First-principles data

CaH₄CdO₄, freestanding sheet | DFT (PBE) | electron affinity (EA) 1.73 eV
monoclinic TiSnS₂Se₂ [P2/m, #10], freestanding sheet, 1L | PBE+D3(BJ) | N(E) within ~0.2 eV of EF 0.215 states/eV per atom